Within r²SCAN+rVV10, the (001) surface plane of AgCdTe<sub>3</sub>Zn [C2/m] is found to have a work function of 6.2 eV.
Within DFT (r2SCAN), the (201) surface plane of In<sub>4</sub>Pt<sub>2</sub>Sc<sub>5</sub> [Pbam] is found to have a work function of 3.5 eV.
The (10-2) surface plane of Pt<sub>2</sub>Sr<sub>5</sub>Zn<sub>5</sub> [C2/m] was studied in DFT (r2SCAN), where its work function equals 2.8 eV.
Within DFT (r2SCAN), the (210) surface of Cu2NiSi [Cmce] (no spin) is found to have a work function of 4.9 eV.
Within DFT (r2SCAN), the (10-13) surface plane of Mo<sub>6</sub>N<sub>14</sub>Ti<sub>9</sub> [P6<sub>3</sub>/mcm] is found to have a work function of 3.5 eV.
Within DFT (r2SCAN), the (001) surface plane of O<sub>16</sub>Ru<sub>8</sub>Sr<sub>3</sub> [P-1] is found to have a work function of 1.8 eV.
Within DFT (r2SCAN), the (210) surface plane of Li<sub>2</sub>MgNi [F-43m] (treated as non-magnetic) is found to have a work function of 3.1 eV.
Within DFT (r2SCAN), the (010) surface of MgPtGa2 [Cmcm] is found to have a work function of 3.5 eV.
Within r²SCAN+rVV10, the (21-30) surface plane of AlN<sub>4</sub>Sc<sub>4</sub>Zr [P6<sub>3</sub>/mmc] is found to have a work function of 2.6 eV.
The (0001) surface plane of N<sub>3</sub>SbZr<sub>4</sub> [P6<sub>3</sub>/mmc] was studied in DFT (r2SCAN), where its work function equals 5.2 eV.
Within DFT (r2SCAN), the (010) surface plane of Au<sub>24</sub>Cu<sub>5</sub>K<sub>7</sub> [Immm] is found to have a work function of 1.4 eV.
The (112) surface plane of Ag<sub>5</sub>GaIn<sub>12</sub>Zr<sub>30</sub> [I422] was studied in DFT (PBEsol), where its work function equals 3.8 eV.
Within DFT (r2SCAN), the (20-1) surface plane of InPt [C2/m] is found to have a work function of 4.4 eV.
Within DFT (r2SCAN), the (10-10) surface plane of PbZr<sub>2</sub> [P6<sub>3</sub>/mmc] is found to have a work function of 3.6 eV.
Within DFT (r2SCAN), the (310) surface plane of Cu<sub>3</sub>Sb<sub>2</sub>Te<sub>3</sub> [Pmmn] is found to have a work function of 4.7 eV.
Within DFT (r2SCAN), the (20-3) surface plane of Ho<sub>3</sub>Pt<sub>2</sub> [C2/m] is found to have a work function of 3.0 eV.
Within DFT (r2SCAN), the (100) surface of Co2Ge3Te [P21/c] is found to have a work function of 4.9 eV.
Within DFT (r2SCAN), the (0001) surface plane of AlGa<sub>2</sub>Ni<sub>3</sub> [P-3m1] (treated as non-magnetic) is found to have a work function of 4.6 eV.
Within DFT (r2SCAN), the (001) surface plane of Hf<sub>8</sub>N [P2/m] is found to have a work function of 4.5 eV.
Within DFT (r2SCAN), the (331) surface of Co3Si [Fm-3m] is found to have a work function of 4.9 eV.
The (100) surface plane of Au<sub>4</sub>Sn<sub>4</sub>Th<sub>3</sub> [I-42m] was studied in DFT (r2SCAN), where its work function equals 3.8 eV.
Within DFT (LDA), the (11-21) surface plane of Ge<sub>2</sub>Rh<sub>3</sub>Sn [P6/mmm] is found to have a work function of 4.8 eV.
The (0001) surface plane of InPdTe<sub>2</sub> [P-3m1] was studied in r²SCAN+rVV10, where its work function equals 4.1 eV.
The (101) surface of LuNiGe [Pnma] (no spin) was studied in DFT (r2SCAN), where its work function equals 3.3 eV.
Within DFT (r2SCAN), the (210) surface plane of MgPtTe [F-43m] is found to have a work function of 4.0 eV.
The (100) surface plane of Ca<sub>2</sub>Ir<sub>2</sub>NaO<sub>7</sub> [Cmc2<sub>1</sub>] was studied in r²SCAN+rVV10, where its work function equals 2.8 eV.
Within DFT (r2SCAN), the (211) surface plane of B<sub>3</sub>CSc<sub>2</sub> [Pmma] is found to have a work function of 3.8 eV.
Within DFT (r2SCAN), the (100) surface of SrCu4Al [Cmmm] is found to have a work function of 3.5 eV.
Within r²SCAN+rVV10, the (0001) surface plane of Bi<sub>2</sub>CNb<sub>2</sub> [R-3m] is found to have a work function of 4.2 eV.
The (110) surface plane of CuRuY<sub>2</sub> [Fm-3m] was studied in DFT (r2SCAN), where its work function equals 3.3 eV.
Within DFT (r2SCAN), the (100) surface plane of IrPt<sub>3</sub>Si<sub>2</sub> [Pmn2<sub>1</sub>] is found to have a work function of 5.1 eV.
Within r²SCAN+rVV10, the (001) surface of KW3Te3 [Pnma] is found to have a work function of 2.9 eV.